Ti<sub>3</sub>CoAl<sub>8</sub> (#10) was studied in MS-B86bl, where its electronic density of states near the Fermi level (within about 0.4 eV) equals 0.460 states/eV per atom. Sb<sub>Si</sub> (site 2 of 3) in Ca<sub>2</sub>Pt<sub>3</sub>PdSi<sub>4</sub> (#21) (1 in 12) was studied in r2SCAN+SOC (remark: doubtful: it includes the strain energy of another functional's geometry), where its substitution energy equals 1.16 eV. Neutral V<sub>Mo</sub> in a sheet of NbMoSe<sub>4</sub> (36-atom cell) was studied in optB88-vdW, where its electronic density of states near the Fermi level (within about 0.4 eV) equals 0.547 states/eV per atom. Within DFT (r2SCAN), Cl<sub>Se</sub> (site 2 of 2) in Pt<sub>3</sub>Se<sub>4</sub> (#166) (1 in 16) is found to have an electronic density of states near the Fermi level (within about 0.4 eV) of 0.308 states/eV per atom. Within SG4, the (110) facet of In<sub>2</sub>GeSTe<sub>2</sub> (#107) (8.9 Å film) (remark: doubtful: the cell's symmetry or starting geometry may have kept it from a lower structure) is found to have a workfunction of 4.23 eV. Within DFT (r2SCAN), CuAgZn<sub>4</sub>Al<sub>2</sub>Se<sub>8</sub> (#8) is found to have a conduction-band effective mass of 0.14 m₀. Na<sub>Mg</sub> in CsK<sub>3</sub>Mg<sub>2</sub>Pb<sub>2</sub> (#6) (1 in 8) was studied in DFT (PBEsol), where its substitution energy equals 0.34 eV. The (100) facet of Y<sub>2</sub>Cu<sub>2</sub>Ga (#71) (8.2 Å film) was studied in DFT (r2SCAN), where its workfunction equals 3.58 eV. Within DFT (r2SCAN), neutral V<sub>Bi</sub> (5-fold site) in Sr<sub>2</sub>Pd<sub>4</sub>GeBi<sub>3</sub> (#115) (30-atom cell) is found to have an electronic density of states near the Fermi level (within about 0.4 eV) of 0.531 states/eV per atom. A neutral Se vacancy (6-fold site) in Sc6ZrSe8 (I4/mmm) (30-atom cell, from the pure elements) was studied in SCAN (remark: doubtful: it includes the strain energy of another functional's geometry), where its defect formation energy equals 3.94 eV. As<sub>Ge</sub> (next to 2 Ge, 2 Ni and 4 Pd) in Pd<sub>3</sub>NiGe<sub>4</sub> (#6) (1 in 16) was studied in DFT (r2SCAN), where its lattice parameter along the a axis equals 5.697 Å, its b equals 3.526 Å, its c-axis lattice parameter equals 6.179 Å, its avg. dopant–NN distance (8 neighbors) equals 2.633 Å and its volumetric strain based on volume per atom equals 0.417 %. Neutral V<sub>S</sub> (next to 1 As and 2 In) in a sheet of InAsS<sub>3</sub> (20-atom cell) was studied in hybrid DFT (HSE06) (remark: doubtful), where its E<sub>vac</sub> − E<sub>CBM</sub> equals 4.40 eV. Mo2O3 (R-3c) was studied in DFT (r2SCAN), where its lattice parameter along the a axis equals 4.651 Å, its c-axis lattice parameter equals 16.82 Å, its density ρ equals 7.584 g/cm^3, its average distance from each atom to its closest neighbor equals 2.051 Å and its mean bond length at the Mo site for 6-fold coordination equals 2.091 Å. Within DFT (PBEsol), Mn<sub>2</sub>Fe<sub>5</sub>Co (#187) is found to have a lattice parameter along the a axis of 2.436 Å, a c-axis lattice parameter of 15.46 Å, a density ρ of 9.362 g/cm^3, an average distance from each atom to its closest neighbor of 2.377 Å and a shortest nearest-neighbor distance of 2.367 Å. Within DFT (PBEsol), the (110) facet of CaBi (#123) (5.2 Å film) is found to have an E<sub>surf</sub> of 0.60 J/m^2. The (001) facet of Zr<sub>3</sub>Cu<sub>4</sub>Al<sub>2</sub> (#12) (14.1 Å film) was studied in hybrid DFT (HSE06), where its workfunction equals 3.97 eV. Within optB88-vdW, Ag8In3 (C2/m) is found to have an electronic density of states near the Fermi level (within about 0.4 eV) of 0.278 states/eV per atom. Within HSE12s, the (100) facet of Ta<sub>3</sub>Pd (#65) (8.6 Å film) (remark: doubtful: it includes the strain energy of another functional's geometry) is found to have an E<sub>surf</sub> of 2.73 J/m^2. Within optB86b-vdW, Ru<sub>Ta</sub> (site 1 of 3) in TaSe<sub>2</sub> (#187) (1 in 16) (remark: doubtful: it includes the strain energy of another functional's geometry) is found to have a substitution energy of 0.75 eV. Within OFR2, the (110) surface of AgCl (P42/mnm) (17.5 Å film) (remark: doubtful: it includes the strain energy of another functional's geometry) is found to have an E<sub>surf</sub> of 0.06 J/m^2. Within HSEsol, the (311) facet of IrSn<sub>2</sub> (#225) (3.8 Å film) is found to have a workfunction of 4.32 eV. Si<sub>B</sub> in YbBO<sub>3</sub> (#167) (1 in 8) was studied in MACE-MPA-0 (machine-learned potential), where its substitution energy equals -2.04 eV. Within DFT (r2SCAN), Ru<sub>Al</sub> in 2H-CuAlO<sub>2</sub> (25% Ru) is found to have a lattice parameter along the a axis of 2.860 Å, a c-axis lattice parameter of 11.52 Å, an avg. dopant–NN distance (6 neighbors) of 2.053 Å and a volumetric strain based on volume per atom of 3.100 %. The (11-20) facet of PtPdNi<sub>2</sub> (#166) (6.7 Å film) was studied in DFT (r2SCAN), where its theoretical electronic band gap equals 0.00 eV. Within r2SCAN+rVV10, the (11-20) facet of HfAuIn (#187) (11.7 Å film) is found to have an E<sub>surf</sub> of 1.58 J/m^2. Within hybrid DFT (HSE06), the (110) facet of VNi<sub>2</sub>Ga (#225) (6.1 Å film) (remark: doubtful: it includes the strain energy of another functional's geometry) is found to have an E<sub>surf</sub> of 2.13 J/m^2. LaRhNiSnAs (#129) was studied in r2SCAN+rVV10, where its theoretical electronic band gap equals 0.00 eV. Within DFT (PBEsol), the (100) facet of BaAg<sub>4</sub>Sb<sub>2</sub> (#136) (4.2 Å film) is found to have an electronic density of states near the Fermi level (within about 0.2 eV) of 0.264 states/eV per atom. Within SevenNet-l3i5 (machine-learned potential), the (100) surface of Cd2Hg2ZnTe5 (I-4m2) (4.5 Å film) is found to have an E<sub>surf</sub> of 0.10 J/m^2. MnRuRh<sub>2</sub>Ga<sub>2</sub> (#8) was studied in SevenNet-l3i5 (machine-learned potential), where its S-wave velocity of the polycrystalline material equals 2.215 km/s and its Θ<sub>D</sub> (elastic) equals 310.2 K. Cs substituting for Ba in cubic BaF2 (Fm-3m) (1 in 8) was studied in PET-OMat-S (machine-learned potential), where its substitution energy equals 6.39 eV. Within DFT (r2SCAN), a (001) film of SrMgZn (about 8 Å thick (on the ordered crystal's own axes), with Eu for the outermost Sr) is found to have a workfunction of 2.29 eV.